First-principles data

Formula & Space group & Case & Method & Surface energy [J/m2] \\
\hline
zirconium silicide (Zr3Si) & #86 & (110) slab, 2 Zr termination above ZrSi & DFT-r2SCAN & 1.8 \\
BaMoO4 & I41/amd & (101) surface, ending in Ba over 2 O & DFT-r2SCAN & 0.5 \\